Computed values

With r²SCAN+rVV10, we obtain for the (21-30)-plane 180° domain wall of wz-SiC (an IDB* with a kink every 2½ cells, whose step moves those kinks) an average length of the bonds formed by Si within a ferroelectric domain of 1.885 Å, a d_mean(Si) at the domain wall of 1.875 Å and a mean bond length l_av of Si at the top of the barrier to domain-wall motion of 1.871 Å.